First-principles data

NiVO4 in C2/m was studied in PBEsol+DMFT, where its largest paramagnetic-state d-shell local moment at long times equals 0.868 μ_B, its maximum equal-time d-shell moment equals 1.450 μ_B and its mass enhancement m*/m equals 2.943.

Within PBEsol+DMFT, neutral antisite Sr on the Na sublattice in NaSr₂RuO₆ in P2₁/c (supercell of 40 atoms) is found to have a largest paramagnetic-state d-shell local moment at long times of 0.964 μ_B and a maximum equal-time d-shell moment of 1.869 μ_B.

PdPt₅CoAl₂ in Fmm2 was studied in PBEsol+DMFT, where its largest paramagnetic-state d-shell local moment at long times equals 1.701 μ_B and its maximum equal-time d-shell moment equals 1.902 μ_B.

Within PBEsol+DMFT, the (001) face of orthorhombic MnCoGe (film thickness 3.5 Å) is found to have a largest paramagnetic-state d-shell local moment at long times of 3.451 μ_B and a maximum equal-time d-shell moment of 3.624 μ_B.

Within PBEsol+DMFT, CrV2WN4 in P-6m2 is found to have a largest paramagnetic-state d-shell local moment at long times of 0.536 μ_B and a maximum equal-time d-shell moment of 1.978 μ_B.

Within PBEsol+DMFT, a neutral Cr-site vacancy in CuCoCr₄S₈ in F4̄3m (supercell of 28 atoms) is found to have a largest paramagnetic-state d-shell local moment at long times of 3.034 μ_B and a maximum equal-time d-shell moment of 3.283 μ_B.

Within PBEsol+DMFT, Fe5Co3B8 in Pm is found to have a largest paramagnetic-state d-shell local moment at long times of 0.802 μ_B and a maximum equal-time d-shell moment of 1.836 μ_B.

Within PBEsol+DMFT, CdCoC₂O₆ in R3̄ is found to have a largest paramagnetic-state d-shell local moment at long times of 2.878 μ_B and a maximum equal-time d-shell moment of 2.899 μ_B.

CaRuFeP2 in I-4m2 was studied in PBEsol+DMFT, where its largest paramagnetic-state d-shell local moment at long times equals 0.188 μ_B and its maximum equal-time d-shell moment equals 1.678 μ_B.

The (110) face of Ti₂VCN₂ in I4/mmm (film thickness 8.3 Å) was studied in PBEsol+DMFT, where its largest paramagnetic-state d-shell local moment at long times equals 0.330 μ_B, its maximum equal-time d-shell moment equals 1.805 μ_B and its mass enhancement m*/m equals 1.278.

Neutral antisite Rh on the Sc sublattice (next to 4 Al, 4 Rh and 6 Sc) in Sc₃Rh₂Al in P4/mmm (supercell of 24 atoms) was studied in PBEsol+DMFT, where its largest paramagnetic-state d-shell local moment at long times equals 0.073 μ_B and its maximum equal-time d-shell moment equals 1.191 μ_B.

Within PBEsol+DMFT, a neutral Ir-site vacancy (site 2 of 3) in Fe₁₃Ir₃ in P4/mmm (supercell of 32 atoms) is found to have a largest paramagnetic-state d-shell local moment at long times of 2.333 μ_B and a maximum equal-time d-shell moment of 2.672 μ_B.

Within PBEsol+DMFT, CaFe₄Sb₁₂ in Im3̄ is found to have a largest paramagnetic-state d-shell local moment at long times of 0.619 μ_B and a maximum equal-time d-shell moment of 1.735 μ_B.

Within PBEsol+DMFT, Cr on the Al site in B8 AlP (1/18 substitution) is found to have a largest paramagnetic-state d-shell local moment at long times of 3.056 μ_B and a maximum equal-time d-shell moment of 3.319 μ_B.

Within PBEsol+DMFT, Cu₂MoO₅ in C2/m is found to have a largest paramagnetic-state d-shell local moment at long times of 0.907 μ_B and a maximum equal-time d-shell moment of 0.970 μ_B.

Within PBEsol+DMFT, Pt₃Ni in Pmmm is found to have a largest paramagnetic-state d-shell local moment at long times of 0.362 μ_B, a maximum equal-time d-shell moment of 1.054 μ_B and a mass enhancement m*/m of 1.339.